With rev-vdW-DF2, we obtain for Al–F bond cleavage in surface-bound Al(CH3CH(CH2)CH3)2F, giving adsorbed Al(CH3CH(CH2)CH3)2 and adsorbed F, on Al-terminated D023 ZrAl3(110) (remark: this method missed its lab check) an activation energy (E_a) relative to the adsorbed reactant state of 0.39 eV and a transition-state energy relative to the gas-phase reactant of -1.38 eV.
With LAK on r²SCAN geometries, we obtain for an O atom (bonded to 1 Ga and 2 Zn; 3.75 Å from the defect) at interstitial H (charge +1; as a hydroxyl; nearest metals Zn at 2.4 Å, Zn at 2.5 Å, Zn at 2.5 Å, Zn at 2.6 Å and Zn at 2.6 Å) in amorphous Ga-Zn-O with Ga:Zn = 1:5 (remark: such values missed their lab check; a learned potential made the glass) a ¹⁷O QCC (C_Q) of 4.07 MHz.
Calculations on SiH3(NMe2) adsorbed on α-cristobalite SiO2(101) with 4.9 Cl per nm² (coverage 0.61 per nm², intact) with r²SCAN+rVV10 yield an E_def(surface) of 0.00 eV, an energy cost of distorting the adsorbate from its free geometry to its adsorbed geometry of 0.01 eV, an E_int between the deformed adsorbate and surface of -0.37 eV and a non-local van der Waals contribution to the adsorption energy of -0.25 eV.
Calculations on the C-Zn pair (C_Al–Zn_Al) in alpha-Al2O3 (R-3c) (charge +1, spin 1/2, about C1 symmetry, nucleus: O with 4 Al at 1.87 to 2.02 Å, 2.53 Å from the atom with the most spin) with DD-PBE0 on HSE06 geometries yield a ¹⁷O A_iso of -14.5 MHz, a ¹⁷O dipolar hyperfine coupling T (A∥ = a_iso + 2T) of -13.3 MHz, a C_Q(¹⁷O) of 1.28 MHz and an atomic spin population (Voronoi partitioning) of 0.072 electrons.
With HSE06-D3(BJ)//r²SCAN+rVV10, we obtain for the etch step (*Br)3(*O)2(*OH)2La → the surface without it + LaBr3(g) (LaBr3 leaving; once the site has reacted with 3 HBr) on adsorbate-free hexagonal La2O3(0001) surface (periodic surface cell, 1.20 nm² in area) (remark: not checked against measurements; other bonds change too) a ΔE to the separated products of 5.65 eV.
With r²SCAN ΔSCF on r²SCAN+rVV10 geometries, we obtain for a C atom (in C4H11NSi; bonded to 3 H and C) of reacted SiH3(NEt2) (split into C4H11NSi (on Mo) and 2 × H (on Mo)) on adsorbate-free Mo(110) (coverage 0.89 × 10¹⁴ cm⁻²) (remark: not checked against measurements; other products may be lower) an initial-state part of the C 1s shift (relative to C bonded to 3 H and C in gaseous SiH3(NEt2), after adding the adsorbate-free surface's work function) of 1.26 eV.
Calculations on a neutral Zn atom on In's site in adsorbate-free InP(111)A in its (2×2) phase (slab model with a 1.80 nm² lateral cell) with RPBE//r²SCAN+rVV10 (remark: r2SCAN+rVV10 missed its lab check; a carrier lies partly on the slab's underside) yield a segregation energy to the first atomic layer from the fifth (negative values favor segregation) of -0.13 eV and a segregation energy, E(atomic layer 3) − E(atomic layer 5) of -0.04 eV.
Calculations on the band of the Al-Cl stretch of Cl bonded to Al and Rh (one mode per cell) at the reacting site after the step AlCl3 → AlCl2* + Cl* on adsorbate-free Rh(111) (computational cell 1.0 nm² in area) with r²SCAN+rVV10 (remark: the product may have lower forms) yield a mean length of the bonds involved in the stretch of 2.237 angstrom, an interatomic force constant along the bond axis, from the Cartesian Hessian of 6.6 eV/Å² and a relative contribution of the named vibration to the band of 73 %.
Calculations on atomic Cl overlayer on θ-CuAl2(101), Al/Cu-terminated (slab area 1.41 × 10⁻¹⁴ cm² per cell) with RPBE//rev-vdW-DF2 (remark: not checked against measurements) yield a mean formation energy per adsorbate at 0.7 per nm², against Cl2(g) of -2.13 eV, a mean formation energy per adsorbate at 2.8 per nm², against Cl2(g) of -2.10 eV, a mean formation energy per adsorbate at 4.3 per nm², against Cl2(g) of -2.08 eV and a mean formation energy per adsorbate at 5.7 per nm², against Cl2(g) of -1.98 eV.
Calculations on a Cl atom (bonded to Si) of intact adsorbed SiCl4 on distorted cubic TaN(100) without adsorbates (coverage 0.65 × 10¹⁴ cm⁻²) with r²SCAN ΔSCF on r²SCAN+rVV10 geometries (remark: its lab check passed, but had no case like this; the thin slab distorts; the surface is metastable, as it has a lower form; partly dissociated, with a bond stretched by over 18%; the slab is probably too thin, so it may be 0.4 eV off; at best metastable, as a reacted form is lower) yield a Cl 2p3/2 core-level binding energy relative to E_F (calibrated against one experimental peak) of 199.80 eV.
With r²SCAN+rVV10, we obtain for one Sr atom on a free-standing trigonal-prismatic (1H) MoSe2 monolayer lacking one Se atom in the upper face and the Se atom directly beneath it (remark: this method missed its lab check) an E_bind at the most favourable binding site, free-atom reference, positive when bound of 3.75 eV, a saddle-point energy for permeation relative to the free atom of 0.28 eV, an energy change on moving one Sr atom from the bulk to its most stable site of -1.77 eV, a formation energy of the pass-through transition state, referenced to bulk Sr of 2.26 eV, a most favourable site energy, adatom on the perfect sheet taken as zero of -2.29 eV and an energy at the top of the pass-through path measured from the adatom state on the pristine monolayer of 1.74 eV.
Calculations on zinc in place of an iridium atom in amorphous Ir45Ta55 (avg. over sites) with RPBE on r²SCAN geometries (remark: the same calculation in r2SCAN missed its lab check; a learned potential made the glass; only 2 sites gave a value; sites were chosen for an easy hop of the host's atom) yield an activation energy of the vacancy hop relative to that of Ir itself (difference in barriers minus vacancy binding) of -0.09 eV.
Calculations on beryllium in place of an tantalum atom in amorphous Ru37Ta37N26 (avg. over sites) with DFT (r2SCAN) (remark: a learned potential made the glass) yield a Be magnetic moment of 0 Bohr magnetons and a nearest-neighbor distance of Be of 1.67 angstrom.
With DFT (r2SCAN), we obtain for one impact of a neutral 35 eV Ar atom on clean (110) surface of tungsten (normal incidence, aimed at a point 0.1 Å from the middle of the widest gap between the top atoms, trajectory passing 1.57 Å and 1.73 Å from two topmost W atoms, slab at 0 K, at peak force on the projectile) (remark: not checked against measurements; one trajectory, not a mean) a potential energy V (zero for the slab at rest with the projectile far away) of 16.16 eV.
With HSE06 (partly with r²SCAN force constants) + T-matrix and Boltzmann transport, we obtain for Cr on the Zn site (Cr_Zn) in O1 Zn1 (charge state +1, 3 unpaired electrons, free-carrier scattering neglected, defect concentration 1 × 10²⁰ cm⁻³) (remark: the same calculation in r2SCAN missed its lab check on dopants that give free carriers; leaves out scattering by the defect's spin or reorientation) a mean phonon-defect scattering rate τ⁻¹ at 1.5 THz from the mass perturbation V_M alone of 0.034 ns⁻¹, a mean phonon-defect scattering rate τ⁻¹ at 2 THz from the mass perturbation V_M alone of 0.12 ns⁻¹, a mean phonon-defect scattering rate τ⁻¹ at 3 THz from the mass perturbation V_M alone of 1.4 ns⁻¹ and a mean phonon-defect scattering rate τ⁻¹ at 4 THz from the mass perturbation V_M alone of 3.5 ns⁻¹.
Calculations on a surface Co atom (bonded to 7 Si, and to Cl of the adsorbate; 0.5 Å below the adsorbate-free surface's top heavy atom; one of 2 alike) beside reacted SnCl4 (split into Cl2Sn (on Co and Si) and 2 × Cl (on Co and Si)) on (111)-oriented CoSi2 with a bare surface ending in the atomic planes Si, Co, Si (coverage 0.91 × 10¹⁴ cm⁻²) with r²SCAN+rVV10 (remark: other products may be lower) yield a minimum Co–Si bond length of 2.24 angstrom, a largest bonded Co–Si distance of 2.38 angstrom and a bond length between surface Co and adsorbate Cl of 2.40 angstrom.